Computed values

## BaSrAl4Ga4 (C2/m)
GGA-PBE results
mean Ga–neighbor distance (4 nearest neighbors): 2.668 Å
mean Al–neighbor distance (4 nearest neighbors): 2.685 Å

## Al3Ga5Te2Se2S4 (P1)
GGA-PBEsol results
mean Ga–neighbor distance (4 nearest neighbors): 2.476 Å